Simulation summary

| crystal | space group | case | functional | remark | result | measured |
|---|---|---|---|---|---|---|
| tetragonal vanadium chromium carbide V2CrC2 | I4/mmm | u: 6.0, j: 0.45, double counting: fixed, bands: pbesol, kelvin: 600 | PBEsol+DMFT at 600 K with U = 6 eV, J = 0.45 eV and a fixed double counting, paramagnetic | - | paramagnetic DMFT band gap 0.0 eV; effective mass enhancement from dynamical mean-field theory 1.50; linear specific-heat coefficient γ (DMFT, per f.u.) 13.1 mJ/(mol K²); largest dynamically screened local magnetic moment along a single axis in the paramagnetic phase (DMFT) 0.73 μB; largest DMFT instantaneous on-site magnetic moment (z component) 2.08 μB | - |
| orthorhombic gold scandium ruthenium oxide Au2ScRuO6 | Imma | - | r2SCAN+rVV10 | - | ρ_calc 8.62 g/cm³; formation energy with respect to competing phases 53 meV atom⁻¹; cohesive energy 4.94 eV/atom; DOS at EF 0.25 per eV per atom | - |
| Ta2VN5 | Pm | - | r²SCAN | - | enthalpy of formation -1.1 eV/atom | - |
| monoclinic chromium tantalum oxide Cr3Ta7O19 | Pm | - | r²SCAN | - | enthalpy of formation -2.7 eV/atom | - |
| orthorhombic CdSeO4 | Cmcm | (112)-oriented surface | r2SCAN+rVV10 | - | surface formation energy 0.6 J m-2 | - |
| rutile MgF2 | P42/mnm | - | HSE06 | - | calculated minimum vertical gap between the valence and conduction bands 9.54 eV | band gap = 12.2 eV |
| Cu3H2Si4CO14 | P-1 | - | r2SCAN+U+rVV10 | - | ρ_calc 3.38 g/cm³; formation energy with respect to competing phases 38 meV atom⁻¹ | - |
| trigonal Sr2La4Al5OsO18 | P-3 | - | HSE06 | - | enthalpy of formation -3.1 eV/atom | - |
| tetragonal manganese aluminum germanide Mn2AlGe | I4/mmm | - | r²SCAN | - | bulk modulus B 105 GPa | - |
| rhombohedral LaFeO3 | R-3c | - | r2SCAN+U | - | ρ_calc 6.63 g/cm³; formation energy with respect to competing phases 6 meV atom⁻¹ | LaFeO3 (orthorhombic, Pnma): density = 6.63 g/cm³ |
| orthorhombic LaMnNi2 intermetallic | Pmmn | - | r²SCAN | - | atomic volume 18 Å^3/atom | - |
| rhombohedral Sc5Nb3Fe6Be9Al | R3m | - | PBEsol | - | atomic volume 12 Å^3/atom | - |
| tetragonal Mn5PdPt4 intermetallic | P4/m | - | r²SCAN | - | rigidity modulus 90 GPa; Young's modulus 230 GPa | - |
| monoclinic calcium titanium vanadium oxide Ca2TiVO6 | P21/c | - | r2SCAN+U | - | ρ_calc 4.16 g/cm³; formation energy with respect to competing phases 4 meV atom⁻¹ | - |
| chalcopyrite AgGaS2 | I-42d | - | r2SCANh | - | calculated minimum vertical gap between the valence and conduction bands 2.26 eV; calculated energy gap including spin-orbit interaction 2.25 eV; ρ_calc 4.67 g/cm³; formation energy with respect to competing phases -77 meV atom⁻¹ | band gap = 2.76 eV (298 K), band gap = 2.64 eV (chalcopyrite, 298 K, direct), density = 4.72 g/cm³ (chalcopyrite, X-ray) |
| tetragonal strontium molybdenum oxide SrMo2O4 | P4/mbm | - | r²SCAN | the magnetic order is undecided | maximum on-site magnetic moment 0.77 μB; saturation magnetization 0.00 T; absolute value of the spin polarization at EF 0.00 %; energetic preference for ferromagnetism over the lowest-lying alternative ordering -56 meV per magnetic atom | - |
| YVSi | Pnma | double counting: fixed, bands: pbesol, kelvin: 600 | PBEsol+DMFT at 600 K with a fixed double counting | - | spectral weight on magnetic ions normalised to the total at the poorer edge of the DMFT energy gap, assigned 0 if there is no gap or a broad band sets it 0.00 % | - |
| orthorhombic Ti3Nb2Fe3Ru2Sb5 | Imm2 | (152)-oriented surface | PBEsol | - | surface formation energy 1.8 J m-2 | - |
| cubic Hf3Ti4Fe16Cu intermetallic | P-43m | - | r²SCAN | - | bulk modulus B 149 GPa | - |
| trigonal scandium chromium telluride ScCrTe2 | P-3m1 | - | r²SCAN | - | rigidity modulus 29 GPa; Young's modulus 74 GPa | - |
| half-Heusler LiCdP | F-43m | - | r²SCAN | - | magnetic moment per atom 0.0 μB per atom | - |
| monoclinic Fe2(P2O7)Cl2 | C2 | - | r²SCAN | - | magnetic moment per atom 0.0 μB per atom | - |
| NiB8 | P-1 | - | r²SCAN | - | ρ_calc 3.59 g/cm³; formation energy with respect to competing phases 54 meV atom⁻¹; cohesive energy 6.02 eV/atom; DOS at EF 0.09 per eV per atom | - |
| monoclinic LaNiInRuO6 | P21/c | - | r2SCAN+U | - | maximum on-site magnetic moment 1.68 μB; saturation magnetization 0.00 T; energetic preference for ferromagnetism over the lowest-lying alternative ordering -29 meV per magnetic atom | - |
| monoclinic strontium yttrium aluminum oxide Sr6Y2Al4O15 | C2 | - | r²SCAN | - | atomic volume 14 Å^3/atom | - |
| tetragonal Y3Fe4Rh2Ge2Si4 | I4/mmm | double counting: fixed, bands: pbesol, kelvin: 600 | PBEsol+DMFT at 600 K with a fixed double counting, paramagnetic | - | paramagnetic DMFT band gap 0.0 eV; effective mass enhancement from dynamical mean-field theory 2.70; linear specific-heat coefficient γ (DMFT, per f.u.) 101.0 mJ/(mol K²); largest dynamically screened local magnetic moment along a single axis in the paramagnetic phase (DMFT) 1.40 μB; largest DMFT instantaneous on-site magnetic moment (z component) 2.15 μB | - |
| tetragonal Zr2AuIn2 intermetallic | P-4m2 | - | r²SCAN | - | ρ_calc 9.04 g/cm³; formation energy with respect to competing phases 16 meV atom⁻¹; cohesive energy 4.45 eV/atom; DOS at EF 0.25 per eV per atom | - |
| Cu3AlAs2 | I-42d | - | r2SCAN+rVV10 | - | atomic volume 16 Å^3/atom | - |
| HfNbMn4 | P63mc | double counting: fixed, bands: r2scan, kelvin: 600 | r2SCAN+DMFT at 600 K with a fixed double counting, paramagnetic | - | paramagnetic DMFT band gap 0.0 eV; effective mass enhancement from dynamical mean-field theory 1.43; linear specific-heat coefficient γ (DMFT, per f.u.) 28.8 mJ/(mol K²); largest dynamically screened local magnetic moment along a single axis in the paramagnetic phase (DMFT) 0.51 μB; largest DMFT instantaneous on-site magnetic moment (z component) 2.04 μB | - |
| rhombohedral bismuth nickel hafnium oxide Bi2NiHfO6 | R-3m | - | r2SCAN+U+rVV10 | - | enthalpy of formation -1.9 eV/atom | - |
| hexagonal BaCdInBi2 intermetallic | P63/mmc | (10-14)-oriented surface | r2SCAN+rVV10 | - | workfunction 4.0 eV | - |
| fresnoite-type Ba2TiGe2O8 | P4bm | - | HSE06 | - | calculated minimum vertical gap between the valence and conduction bands 5.64 eV | - |